Computed values

Q: What does HSE06 hybrid DFT give for Lu₃PtAu₂ (P4/mmm, No. 123)?
A: The E_f is -1.0 eV per atom.